| Compound | Space group | Theory | Hull distance [meV atom⁻¹] | Density ρ [g/cm^3] |
|---|---|---|---|---|
| Cs2Cu(CO3)2 | Fdd2 | r2SCAN+U | 0.0 | 3.88 |